DFT results

The etch step (*Ge)2(*GeH)Si(OH) + HBr(g) → (*Ge)2SiBr(OH) + *GeH2 (HBr breaking the Si-Ge dimer bond) on Si₀.₅Ge₀.₅(100) fully covered by OH–Si–Ge–H dimers, with the adsorbates on alternating sides of the row (reacting Si: initial d(Si-O) = 1.66 Å, d(Si-Ge) = 2.39, 2.39, 2.46 Å, 2.46 Å bond broken, 1.22 nm² supercell) was studied in r²SCAN+rVV10 (remark: its k-points omit Γ, so the gap may be too wide; one random arrangement of the alloy), where its pre-reaction highest occupied energy level of the slab with respect to vacuum equals -4.72 eV, its E_LUMO − E_vac of the slab before reaction equals -3.23 eV, its highest occupied eigenvalue of the reacted slab, referenced to the vacuum level, with no gas-phase products present equals -4.92 eV and its lowest unoccupied orbital energy ε_LUMO of the slab relative to E_vac (post-step, any volatile product removed) equals -3.40 eV.

A Ga atom (with a share of the trapped electrons; neighbours O at 1.88, 1.89 and 1.92 Å; nearest metal Ga at 2.60 Å; 1.68 Å from the defect) at an O vacancy with one H 3.7 Å away (charge -1; as H on metal; the missing O was bonded to 1 In, 1 Ga and 2 Zn; the metals nearest to the vacant site are Ga at 1.2 Å, Ga at 1.7 Å, Ga at 2.8 Å, Zn at 3.0 Å and In at 3.3 Å) in a-InGaZnO₄ cooled at a rate of 3 × 10¹² K/s was studied in r2SCAN (remark: such values missed their lab check; a learned potential made the glass; it may ionize in a larger cell; metals trap two of the electrons, and in HSE06 such forms are almost never as stable as charge +1), where its NQCC C_Q for Ga-71 equals -19.5 MHz and its quadrupole asymmetry parameter η equals 0.53.

An O atom (bonded to 1 In, 1 Ga and 1 Zn; 3.05 Å from the defect) at interstitial H (charge -1; as a hydroxyl; nearest metals Zn at 2.4 Å, In at 2.5 Å, Zn at 2.6 Å, Zn at 3.0 Å and In at 3.0 Å) in amorphous InGaZnO_x (In/Ga/Zn molar ratio 2/1/2) was studied in HSE06 on r²SCAN geometries (remark: such values missed their lab check; a learned potential made the glass; it may ionize in a larger cell; metals trap two of the electrons, and in HSE06 such forms are almost never as stable as charge +1; includes a lasting rearrangement of the glass), where its ¹⁷O NMR quadrupolar coupling parameter C_Q equals 5.34 MHz.

Sc impurity at the Σ9 (221)[11̄0] symmetric tilt grain boundary in body-centered cubic Mo (1 solute atom per 0.89 nm²) was studied in r2SCAN (remark: only its sign was checked against measurements), where its Rice-Wang change in cleavage work per impurity atom (negative when embrittling), impurity at its minimum-energy site on either cleaved surface equals -0.31 eV and its W_sep(segregated) − W_sep(clean), solute at the lowest-energy site on either fracture surface equals -0.06 J m-2.

An oxygen vacancy neighboring a zirconium-for-hafnium substitution in polar orthorhombic HfO₂ [Pca2₁] (charge +1, spin 1/2, on the O site with 3 Hf at a mean 2.10 Å, about C1 symmetry, nucleus: O with 2 Hf at 2.05 to 2.15 Å and 1 Zr at 2.12 Å, 2.12 Å from the atom with the most spin) was studied in HSE06 (remark: the electron may be partly the host's own), where its isotropic ¹⁷O hyperfine constant A_iso equals -9.04 MHz, its anisotropic ¹⁷O hyperfine coupling constant b (A∥ = a + 2b) equals -3.40 MHz, its oxygen-17 quadrupole coupling constant (QCC) equals 1.01 MHz, its η equals 0.79, its spin density integrated over the atom's Voronoi cell equals 0.047 electrons and its local s-channel spin population (PAW-sphere projection) equals 0.001 electrons.

The reaction La-O + CH3OH → La-OCH3 + H-O of one molecule with one La-O bond in amorphous phase of LaAlO₃ (for a single typical 2.64 Å bond, target La 7-fold coordinated by O, leaving O attached to 2 Al and 1 La at 92° and 113° to the bond) was studied in r²SCAN+rVV10 (remark: barely checked against measurements; a learned potential made the glass; other bonds change too; probably about 0.2 eV too low, to judge by coupled cluster on molecules; the search is unsure in glasses with a metal; the attacked bond doesn't fully break), where its saddle-point energy (isolated molecule + pristine glass taken as zero) equals 2.14 eV and its energy barrier relative to the most stable pre-reaction complex at the bond equals 0.45 eV.

Within r²SCAN + Landauer transport, aluminum substituting for Si at the Σ3 (112)[11̄0] symmetric tilt grain boundary in fluorite CoSi₂ (solute coverage of 0.96 nm⁻²) (remark: this method missed its lab check on pure metals' clean boundaries; may not be converged) is found to have a change in specific resistance relative to the clean grain boundary of 0.080 fΩ m², a RA of 1.78 fΩ m², a mean electron reflection probability of 59.1 % and a specific Landauer conductance (per unit area) of 0.3313 ×10¹⁵ S/m².

Within HSE06, a molybdenum-for-silicon substitution in 4H-SiC (polytype 4H, quasicubic (k) Si lattice site, defect charge +1, total spin 1/2, point group ≈ Cs) is found to have a total spin population on the C atoms of 0.08 electrons, a total spin population on the Mo atoms of 0.79 electrons and a total spin population on the Si atoms of 0.13 electrons.

The band of the antisymmetric deformation of CH3 bonded to N (mixed with the umbrella of CH3 bonded to N; the higher in wavenumber of 2 such; 2 modes per cell) at the reacting site before the step NMe2* → MeN=CH2* + H* (earlier: NMe2 is adsorbed alone) on bare Ru(0001) (1.0 nm² cell) was studied in r²SCAN+rVV10 (remark: such values missed their lab check in r2SCAN+rVV10), where its minimum harmonic wavenumber among the band's modes equals 1472 1/cm and its highest harmonic normal-mode frequency within the band equals 1491 1/cm.

Tantalum in an interstitial position in wurtzite BeO was studied in r2SCAN (remark: the spin is unsure; a lower state may be missing), where its unpaired-electron count n_unp at a net charge of +5 equals 0.0, its unpaired-electron count n_unp at a net charge of -1 equals 0.0, its unpaired-electron count n_unp at a net charge of -2 equals 1, its unpaired-electron count n_unp at a net charge of -3 equals 0.0 and its unpaired-electron count n_unp at a net charge of -5 equals 0.0.

A Si dangling bond (backed by three Si, a centre of the Pb family) with added F near the interface of Si2N2O on Si(001) (0.9 Å into the Si from interface 1) was studied in HSE06 (remark: one site in one model; the site was built around H, so may be tight; a lower structure may be missing; not checked against measurements), where its energy of the passivation reaction with respect to free F₂ molecules, for a Fermi level at the center of the Si bandgap (negative values exothermic) equals -4.56 eV and its E(products) − E(reactants) for passivation by HF yielding 1/2 H₂, with εF at silicon midgap equals -1.66 eV.

diffusion of the substitutional S–V_Al complex along the [11̄0]-axis Σ3 (112) symmetric tilt grain boundary of RuAl (CsCl type) was studied in r2SCAN (remark: not checked against measurements; the defect's lowest form includes an antisite, and might come apart; not relaxed in its magnetic state; a lower path may exist), where its lowest-direction migration energy relative to bulk equals -0.78 eV and its migration barrier in the easiest direction minus the bulk's, plus the segregation energy equals -1.15 eV.

Within r2SCAN, R3m InGaZnO₄ with Sb substituted for 4% of the Zn atoms (4.9×10²⁰ cm⁻³) (Ga and Zn on separate crystal planes, periodically arranged neutral dopants, cell fixed to the undoped r2SCAN one, site point group m, spin-orbit interaction omitted) (remark: the same calculation in HSE06 missed its lab check) is found to have a calculated band-gap change ΔEg for jellium electron doping of the pure host to the same carrier concentration of -0.001 eV, an upward shift of the absorption onset energy (pristine host, same electron density, uniform neutralising background) of 0.795 eV, a conductivity effective mass of the undoped host with an equal electron concentration in jellium of 0.354 m0 and an unscreened plasma energy ħω_p of the undoped host at the same electron density in jellium of 1.38 eV.

Within RPBE//r²SCAN+rVV10, the etch step (*O)2SiF2 + Cl2(g) → (*O)SiClF2 + *OCl (Cl2 breaking the Si-O back bond) on (0001) surface of α-quartz SiO₂ with 9.7 F per nm² (surface unit cell of 1.44 nm²) (remark: r2SCAN+rVV10 missed its lab check on barriers; a lower path may exist) is found to have an activation barrier relative to the adsorbed state of 2.75 eV, a transition state energy with respect to the separated reactants of 2.89 eV, a barrier height for the reverse reaction of 0.29 eV and a maximum energy climb along the reaction path, from any state to a later one of 2.89 eV.

The reaction N-GaMe2* + N2H4 → N-GaMe(NHNH2)* + CH4 (co-reactant's ligand exchange; following N-H* + GaMe3 → N-GaMe2* + CH4; the grafted Ga is bonded to one N and one NH2 of the surface) on NH₂/NH-terminated β-Si₃N₄(0001) (6.0 and 6.0 nm⁻², respectively) (1.50 nm² surface cell) was studied in r²SCAN+rVV10 (remark: this method missed its lab check on barriers), where its energy barrier relative to the adsorbed reactants equals 1.49 eV, its TS energy relative to isolated reactants equals 0.90 eV and its reverse barrier from an intermediate equals 1.95 eV.

Within optB88-vdW on rev-vdW-DF2 geometries, an ordered monolayer of the sulfonic acid C6H6O3S (R-SO3H → RSO3* + H*, R = phenyl, H* on a surface anion) on bare tetragonal SrTiO3(001), TiO2-ended (2.2 molecules/nm², 2 per cell) (remark: not checked against measurements) is found to have a reaction energy per molecule relative to the uncoated surface and gas-phase molecules (negative = favorable) of -3.19 eV.